aqueous conversion of [WO(H3SiO4)(OH)2(H2O)2] (octahedral, doublet, ligand bound by 1 O, protonated at O ×3) to [WO(H3SiO4)(OH)2(H2O)] (square pyramidal, doublet, ligand bound by 1 O, protonated at O ×3), balanced by liquid water; ligand, in any protonation state: silicate | ωB97M-V/SMD//B3LYP-D4 with 12 explicit outer waters and a learned potential's vibrations (remark: not checked against measurements; unsure by about 10 kJ/mol) | standard Gibbs energy change at 25 °C 20.0 kJ/mol
aqueous conversion of [Ru(SO4)2(OH)(H2O)3]²⁻ (octahedral, doublet, ligand bound by 2 sulfuryl O) to [Ru(SO4)2(OH)(H2O)2]²⁻ (octahedral, doublet, ligand bound by 3 sulfuryl O), balanced by liquid water; ligand, in any protonation state: sulfate | PBE0-D3(BJ)/SMD//B3LYP-D4 with no outer waters (remark: not checked against measurements) | standard Gibbs energy change at 25 °C 10.6 kJ/mol
the aqueous conversion of [Ca(C2HO4)(H2O)6]⁺ (dodecahedral, singlet, ligand bound by 2 carboxyl O, protonated at carboxyl O) to [Ca(C2HO4)(H2O)7]⁺ (dodecahedral, singlet, ligand bound by 1 carboxyl O, protonated at carboxyl O), balanced by liquid water; ligand, in any protonation state: oxalate | r2SCAN-D4/SMD//B3LYP-D4 with no outer waters (remark: not checked against measurements) | standard Gibbs energy change at 25 °C 8.9 kJ/mol
aqueous conversion of [WF3(OH)(H2O)2] (octahedral, triplet) to [WF3(OH)(H2O)2] (octahedral, singlet) | ωB97M-V/SMD//B3LYP-D4 with no outer waters (remark: not checked against measurements) | standard Gibbs energy change at 25 °C 54.1 kJ/mol
aqueous conversion of [Ti(C2H5NO2)(OH)(H2O)4]²⁺ (octahedral, doublet, ligand bound by 1 carboxyl O, protonated at amine N) to [Ti(C2H4NO2)(H2O)4]²⁺ (octahedral, doublet, ligand bound by 1 amine N and 1 carboxyl O), balanced by liquid water; ligand, in any protonation state: glycinate | r2SCAN-D4/SMD//B3LYP-D4 with no outer waters (remark: not checked against measurements) | standard Gibbs energy change at 25 °C 25.8 kJ/mol
aqueous conversion of [Zn(C7H3NO4)(H2O)4] (octahedral, singlet, ligand bound by 1 carboxyl O and 1 ring N) to [Zn(C7H3NO4)(H2O)3] (trigonal bipyramidal, singlet, ligand bound by 1 carboxyl O and 1 ring N), balanced by liquid water; ligand, in any protonation state: dipicolinate | ωB97M-V/SMD//B3LYP-D4 with no outer waters (remark: not checked against measurements) | standard Gibbs energy change at 25 °C -0.3 kJ/mol
aqueous conversion of [Mn(C2O4)(OH)(H2O)3]⁻ (octahedral, sextet, ligand bound by 2 carboxyl O) to [Mn(C2O4)(OH)(H2O)2]⁻ (trigonal bipyramidal, sextet, ligand bound by 2 carboxyl O), balanced by liquid water; ligand, in any protonation state: oxalate | r2SCAN-D4/SMD//B3LYP-D4 with no outer waters (remark: not checked against measurements) | standard Gibbs energy change at 25 °C -2.9 kJ/mol
aqueous conversion of [Hf(C6H6NO6)(OH)(H2O)3] (dodecahedral, singlet, ligand bound by 1 amine N and 3 carboxyl O) to [Hf(C6H6NO6)(OH)(H2O)2] (capped trigonal prismatic, singlet, ligand bound by 1 amine N and 3 carboxyl O), balanced by liquid water; ligand, in any protonation state: nitrilotriacetate | ωB97M-V/SMD//B3LYP-D4 with 12 explicit outer waters and a learned potential's vibrations (remark: not checked against measurements; unsure by about 10 kJ/mol) | standard Gibbs energy change at 25 °C 12.0 kJ/mol
aqueous conversion of [Hf(C6H5O3)(OH)3(H2O)] (distorted octahedral, singlet, ligand bound by 1 carbonyl O and 1 phenolic O) to [Hf(C6H5O3)(OH)3] (trigonal bipyramidal, singlet, ligand bound by 1 carbonyl O and 1 phenolic O), balanced by liquid water; ligand, in any protonation state: maltolate | ωB97M-V/SMD//B3LYP-D4 with no outer waters (remark: not checked against measurements) | standard Gibbs energy change at 25 °C 17.1 kJ/mol
aqueous conversion of [Pb(C4H5O6)(H2O)4]⁺ (roughly square pyramidal, singlet, ligand bound by 1 carboxyl O, protonated at alcohol O ×2 and carboxyl O) to [Pb(C4H5O6)(H2O)2]⁺ (pyramidal, with the ion at the apex, singlet, ligand bound by 1 alcohol OH and 1 carboxyl O, protonated at alcohol O, carboxyl O and coordinated alcohol O), balanced by liquid water; ligand, in any protonation state: L-tartrate | PBE0-D3(BJ)/SMD//B3LYP-D4 with no outer waters (remark: not checked against measurements) | standard Gibbs energy change at 25 °C -5.0 kJ/mol
aqueous conversion of [Ce(NO3)(OH)(H2O)6]²⁺ (distorted capped square antiprismatic, singlet, ligand bound by 2 O) to [Ce(NO3)(OH)(H2O)5]²⁺ (square antiprismatic, singlet, ligand bound by 2 O), balanced by liquid water; ligand, in any protonation state: nitrate | r2SCAN-D4/SMD//B3LYP-D4 with no outer waters (remark: not checked against measurements) | standard Gibbs energy change at 25 °C 13.0 kJ/mol
aqueous conversion of [Ni(NH2OH)(OH)(H2O)4]⁺ (octahedral, triplet, ligand bound by 1 amine N, protonated at O on N) to [Ni(NH2O)(H2O)5]⁺ (octahedral, triplet, ligand bound by 1 amine N), balanced by liquid water; ligand, in any protonation state: hydroxylamine | ωB97M-V/SMD//B3LYP-D4 with 12 explicit outer waters and a learned potential's vibrations (remark: not checked against measurements; unsure by about 10 kJ/mol) | standard Gibbs energy change at 25 °C 5.0 kJ/mol